Calculated properties

Within WC, ScHfAs (scandium hafnium arsenide) (P4/nmm) is found to have a mean density of states in a window of roughly ±0.2 eV centred on EF of 0.831 states/eV per atom.
Within r2SCAN+rVV10, Mg3Pd3P4 (magnesium palladium phosphide) (P-43m) (remark: doubtful) is found to have a mean density of states in a window of roughly ±0.2 eV centred on EF of 0.469 states/eV per atom.
V5Ga4 (I4/mmm) (+0.75% biaxial strain in the (001) plane) was studied in r²SCAN, where its mean density of states in a window of roughly ±0.2 eV centred on EF equals 0.482 states/eV per atom, its energy difference ΔE with respect to the unstrained lattice equals 0.899 meV atom⁻¹ and its avg. in-plane stress (+ = tension) equals 1.314 GPa.
Within TPSS, Nb3WAl2B2 (niobium tungsten aluminum boride) (P3m1) is found to have a mean density of states in a window of roughly ±0.2 eV centred on EF of 0.378 states/eV per atom.
Within TM, ZrNb3FeN5 (zirconium niobium iron nitride) (Imm2) is found to have a mean density of states in a window of roughly ±0.2 eV centred on EF of 0.359 states/eV per atom, a spin polarization ratio near the Fermi energy of -16.45 % and a largest local spin magnetic moment μ_spin of 2.642 μB.
the Sr-Pd-Sn compound SrPdSn2 (Cmcm) was studied in HSEsol, where its mean density of states in a window of roughly ±0.2 eV centred on EF equals 0.331 states/eV per atom, its G_Hill equals 28.54 GPa, its Hill Young's modulus EH equals 74.95 GPa, its Voigt-Reuss-Hill Poisson ratio ν_VRH equals 0.313, its aggregate compressional wave velocity VP equals 3.849 km/s and its vt (polycrystal) equals 2.007 km/s.
Within vdW-DF-cx, Pb3HgTe4 (lead mercury telluride) (P4/mmm) (at p = 4 GPa) (remark: doubtful: the average over energy may be far from the value at the Fermi level itself, and can even change the other way) is found to have a mean density of states in a window of roughly ±0.2 eV centred on EF of 0.283 states/eV per atom.
Sc3S4 (C2/m) (-2.25% biaxial strain in the (010) plane) was studied in PBEsol, where its mean density of states in a window of roughly ±0.2 eV centred on EF equals 0.269 states/eV per atom, its energy difference ΔE with respect to the unstrained lattice equals 10.25 meV atom⁻¹ and its avg. in-plane stress (+ = tension) equals -3.782 GPa.
the Mn-Fe-Ga compound MnFe2Ga (P4/mmm) was studied in LDA, where its mean density of states in a window of roughly ±0.2 eV centred on EF equals 0.880 states/eV per atom, its average electron speed at the Fermi level equals 2.854 10⁵ m/s, its spin polarization ratio near the Fermi energy equals 8.83 %, its largest local spin magnetic moment μ_spin equals 1.944 μB, its magneto-crystalline anisotropy energy per atom (positive values indicate an easy axis) equals 0.008 meV atom⁻¹ and its magnetocrystalline anisotropy energy per unit volume (positive values favor an easy axis) equals 0.113 MJ/m³.
Within LDA, the Y-Zn-Ga compound YZnGa (P-6m2) is found to have a mean density of states in a window of roughly ±0.2 eV centred on EF of 0.590 states/eV per atom and an average electron speed at the Fermi level of 5.176 10⁵ m/s.
Within HSE06, Ru3Si (ruthenium silicide) (Fm-3m) is found to have a mean density of states in a window of roughly ±0.2 eV centred on EF of 0.399 states/eV per atom, a spin polarization ratio near the Fermi energy of 74.89 % and a largest local spin magnetic moment μ_spin of 2.141 μB.
Lu5SbBi4 (I4/m) (on the lattice of Y5SbBi4) was studied in HSE06, where its mean density of states in a window of roughly ±0.2 eV centred on EF equals 0.087 states/eV per atom.
BaMn3O4 (barium manganese oxide) (Cmmm) was studied in OFR2, where its mean density of states in a window of roughly ±0.2 eV centred on EF equals 0.330 states/eV per atom, its spin polarization ratio near the Fermi energy equals -57.59 % and its largest local spin magnetic moment μ_spin equals 3.938 μB.
Within PBEsol, the Hf-Rh compound HfRh5 (Cmmm) (+3% biaxial strain in (100), no Poisson relaxation) is found to have a mean density of states in a window of roughly ±0.2 eV centred on EF of 1.244 states/eV per atom, an energy difference ΔE with respect to the unstrained lattice of 41.42 meV atom⁻¹ and an avg. in-plane stress (+ = tension) of 14.35 GPa.
MnFeNi4Ga2 (P4/mmm) was studied in PBEsol+SOC (remark: doubtful: the result may owe much to the strain of another method's geometry), where its mean density of states in a window of roughly ±0.2 eV centred on EF equals 0.856 states/eV per atom.
the Na-Hg compound NaHg (R-3m) was studied in r²SCAN, where its mean density of states in a window of roughly ±0.2 eV centred on EF equals 0.419 states/eV per atom, its average electron speed at the Fermi level equals 9.494 10⁵ m/s and its ΔE (vs. Cmcm phase) equals 98.37 meV atom⁻¹.
the Ru-Fe-Al compound Ru2FeAl (Fm-3m) (+0.8% biaxial strain parallel to (110)) was studied in r²SCAN (remark: not the ground state), where its mean density of states in a window of roughly ±0.2 eV centred on EF equals 0.710 states/eV per atom, its average electron speed at the Fermi level equals 3.498 10⁵ m/s, its spin polarization ratio near the Fermi energy equals 60.46 %, its largest local spin magnetic moment μ_spin equals 3.060 μB, its orbital moment m_orb of the most strongly magnetic element equals 0.064 μB and its energy difference ΔE with respect to the unstrained lattice equals 2.473 meV atom⁻¹.
Within PBEsol, the Ba-Mg-Au compound BaMgAu (P4/nmm) is found to have a mean density of states in a window of roughly ±0.2 eV centred on EF of 0.729 states/eV per atom, a G_Hill of 10.66 GPa, a Hill Young's modulus EH of 28.03 GPa, an elastic modulus C11 of 52.13 GPa, an elastic modulus C12 of 27.10 GPa and an elastic modulus C13 of 22.03 GPa.
Within r2SCAN+SOC, BaIrRh2In4 (R-3m) is found to have a mean density of states in a window of roughly ±0.2 eV centred on EF of 0.516 states/eV per atom.
the Rh-Ru-Pt compound RhRu6Pt (P-6m2) was studied in TPSS, where its mean density of states in a window of roughly ±0.2 eV centred on EF equals 0.999 states/eV per atom.
Within PBEsol, Ti4NbN5 (titanium niobium nitride) (I4/mmm) (fixed Ti4CrN5 cell) is found to have a mean density of states in a window of roughly ±0.2 eV centred on EF of 0.381 states/eV per atom.
Within rev-vdW-DF2, 1T-TaS2 ([11-20] axis strained uniaxially by -2.25%) is found to have a mean density of states in a window of roughly ±0.2 eV centred on EF of 0.467 states/eV per atom, an average electron speed at the Fermi level of 5.582 10⁵ m/s, an energy difference ΔE with respect to the unstrained lattice of 5.233 meV atom⁻¹ and a stress along the uniaxial loading direction (positive for tension) of -3.941 GPa.
the Ti-Ni compound TiNi7 (P-6m2) was studied in LDA (remark: doubtful), where its mean density of states in a window of roughly ±0.2 eV centred on EF equals 1.547 states/eV per atom.
Within LDA, the Mn-Co-In compound Mn2CoIn (F-43m) (remark: doubtful) is found to have a mean density of states in a window of roughly ±0.2 eV centred on EF of 0.521 states/eV per atom, an average electron speed at the Fermi level of 1.738 10⁵ m/s, a spin polarization ratio near the Fermi energy of 28.36 % and a largest local spin magnetic moment μ_spin of 2.886 μB.
the Mn-Pd-Co compound MnPd2Co (I4/mmm) was studied in LDA, where its mean density of states in a window of roughly ±0.2 eV centred on EF equals 1.182 states/eV per atom, its average electron speed at the Fermi level equals 2.272 10⁵ m/s, its spin polarization ratio near the Fermi energy equals -13.20 %, its largest local spin magnetic moment μ_spin equals 3.369 μB, its magneto-crystalline anisotropy energy per atom (positive values indicate an easy axis) equals 0.176 meV atom⁻¹ and its magnetocrystalline anisotropy energy per unit volume (positive values favor an easy axis) equals 2.198 MJ/m³.
corundum-type Ti2O3 (R-3c) (+3% uniaxial strain along [1-100]) was studied in GFN1-xTB (tight binding), where its mean density of states in a window of roughly ±0.2 eV centred on EF equals 1.896 states/eV per atom, its energy difference ΔE with respect to the unstrained lattice equals 4.278 meV atom⁻¹ and its stress along the uniaxial loading direction (positive for tension) equals 4.754 GPa.
the Ni-Cu-Al compound NiCuAl4 (P3m1) (-3% biaxial strain parallel to (10-10)) was studied in r²SCAN, where its mean density of states in a window of roughly ±0.2 eV centred on EF equals 0.309 states/eV per atom and its avg. in-plane stress (+ = tension) equals -7.546 GPa.
the Sc-Ni-Ga compound ScNiGa (P-62m) ([1-100] axis strained uniaxially by +3%) was studied in vdW-DF2, where its mean density of states in a window of roughly ±0.2 eV centred on EF equals 0.774 states/eV per atom.
VW3C2N2 (P3m1) was studied in r²SCAN, where its mean density of states in a window of roughly ±0.2 eV centred on EF equals 0.259 states/eV per atom.
Within r²SCAN, the Ce-Cu-Pb compound CeCu2Pb2 (I4/mmm) is found to have a mean density of states in a window of roughly ±0.2 eV centred on EF of 0.602 states/eV per atom, a spin polarization ratio near the Fermi energy of 49.06 % and a largest local spin magnetic moment μ_spin of 1.017 μB.
Cr3Si-type Mo3Al (+2.25% biaxial strain parallel to (111)) was studied in r²SCAN (remark: doubtful: the average over energy may be far from the value at the Fermi level itself, and can even change the other way), where its mean density of states in a window of roughly ±0.2 eV centred on EF equals 0.467 states/eV per atom.
Within r²SCAN, Pt5SnSb (P4/mmm) is found to have a mean density of states in a window of roughly ±0.2 eV centred on EF of 0.404 states/eV per atom.